{"formula": "ScIrCoIn", "sg": "F-43m", "xc": "OFR2", "remark": "doubtful: it includes the strain energy of another functional's geometry", "E_form [eV per atom]": -0.48}